First-principles data

compound	space group	system	method	remark	result
Mn3Sn	P63/mmc	Ga substituting for Sn, 1 in 6	GGA-PBEsol	-	net spin magnetization integrated over the cell 28.98 Bohr magnetons; maximum spin magnetic moment on a single atom 1.649 Bohr magnetons
orthorhombic ordered Mg0.75Zn0.25F2	Pmmm	Ag(Mg) defect (site 3 of 3), 1 out of 9	GGA-PBEsol	-	net spin magnetization integrated over the cell 0.999 Bohr magnetons; maximum spin magnetic moment on a single atom 0.577 Bohr magnetons
rhombohedral ordered In0.5Ga0.5AlO3	R3	Zn(Ga) defect, 1 out of 4	GGA-PBE	doubtful	net spin magnetization integrated over the cell 1 Bohr magnetons
tetragonal CsHF2	I4/mcm	neutral Cs vacancy, 32-atom cell	GGA-PBEsol	-	net spin magnetization integrated over the cell 0.997 Bohr magnetons; maximum spin magnetic moment on a single atom 0.042 Bohr magnetons